Task: estimate the DFT (r2SCAN) result for HgPbS2 in P-3m1, No. 164 (remark: doubtful).
Answer: E_f -0.3 eV per atom

Q: What does PET-OMAD-S (machine-learned potential) give for NaBSiS4 in I-4?
A: The E_f is -0.7 eV per atom.

Task: estimate the DFT (PBEsol) result for Pb3Te5Zn2 in I-4m2, No. 119.
Answer: E_f -0.2 eV per atom

Task: estimate the PET-OMAD-S (machine-learned potential) result for Al2B2GaP5 in Imm2, No. 44.
Answer: E_f -0.3 eV per atom

Task: estimate the AM05 result for MgIn2SeSTe2 in P1.
Answer: E_f -0.6 eV per atom

Q: What does DFT (r2SCAN) give for CaSSeZn in P-4m2, No. 115?
A: The E_f is -1.4 eV per atom.

Q: What does r2SCAN+D3(BJ)-ATM give for CHf3MoN3 in Amm2, No. 38?
A: The E_f is -1.4 eV per atom.

Task: estimate the hybrid DFT (HSE06) result for CGeSi2 in Cm, No. 8.
Answer: E_f 0.8 eV per atom

Q: What does RPA@r2SCAN give for Cd2C3 in C2/m?
A: The E_f is 0.8 eV per atom.

Q: What does DFT (r2SCAN) give for CoNi7 in Fm-3m?
A: The E_f is 0.0 eV per atom.

Task: estimate the DFT (PBEsol) result for Pb4Se3Te in C2/m, No. 12.
Answer: E_f -0.5 eV per atom

Task: estimate the SevenNet-l3i5+D3(BJ) (machine-learned potential) result for LaAuO in P4/nmm.
Answer: E_f -2.2 eV per atom

Task: estimate the WC result for AlPdAu6 in I4/mmm (remark: doubtful: it includes the strain energy of another functional's geometry).
Answer: E_f -0.2 eV per atom

Q: What does PET-OMat-S (machine-learned potential) give for Al5Ir4Rh in P4/mmm, No. 123?
A: The E_f is -1.0 eV per atom.

Q: What does DFT (r2SCAN) give for InSbSe2 in R-3m, No. 166?
A: The E_f is -0.3 eV per atom.

Q: What does DFT-LDA give for As2Au2Sr in I4/mmm, No. 139 (remark: doubtful: it includes the strain energy of another functional's geometry)?
A: The E_f is -0.5 eV per atom.

Q: What does hybrid DFT (HSE06) give for N3Nb2Ta in P6_3/mmc, No. 194 (remark: doubtful: it includes the strain energy of another functional's geometry)?
A: The E_f is -1.2 eV per atom.

Q: What does MACE-MPA-0 (machine-learned potential) give for C2Ge3Si5 in R3m, No. 160?
A: The E_f is 0.3 eV per atom.

Q: What does MACE-MPA-0 (machine-learned potential) give for tetradymite (Bi2Te2S) in R-3m (remark: doubtful: it includes the strain energy of another functional's geometry)?
A: The E_f is -0.3 eV per atom.

Task: estimate the PET-OMAD-S (machine-learned potential) result for N3Nb3SbTa in Cm, No. 8.
Answer: E_f -0.7 eV per atom

Task: estimate the DFT (r2SCAN) result for Al3AsIn3N5 in P3m1, No. 156.
Answer: E_f -0.6 eV per atom

Task: estimate the PET-OMat-S (machine-learned potential) result for AsBa in P-62m, No. 189.
Answer: E_f -1.0 eV per atom

Q: What does LAK give for zinc silicate in P-3m1, No. 164 (remark: doubtful: it includes the strain energy of another functional's geometry)?
A: The E_f is -2.2 eV per atom.
In the lab, Zn2SiO4 (willemite, R-3) shows a formation enthalpy of -1584 kJ/mol (298 K).

Task: estimate the DFT (PBEsol) result for Al2GaP3 in C222_1, No. 20.
Answer: E_f -0.5 eV per atom